First-principles data

r2SCAN with half a core hole gives an O atom (neighbours Zn at 1.95 Å (which has 4 O), Zn at 1.96 Å (4 O), Zn at 1.98 Å (4 O), In at 2.30 Å (5 O)) in amorphous oxide with a metal composition of In:Ga:Zn = 5:1:6 (defect-free quenched configuration #4, spectral broadening 1 eV, measured ZnO peak used as the energy calibration standard) (remark: not checked against measurements; a learned potential made the glass) an absolute height of the 1st of 2 peaks in the oxygen K-edge absorption spectrum of 1.24 Mb and a cross section at the 2nd of 2 maxima in the O K-edge NEXAFS of 0.43 Mb.